First-principles data

sX-LDA predicts that tetragonal Cd2HgZnSe4 (I-4) has a volume of 27 Å³/atom.

PET-OMat-S (machine-learned potential) predicts that tetragonal aluminum niobate (I-4m2) (+1% isotropic strain within the (001) plane) has a volume of 12 Å³/atom.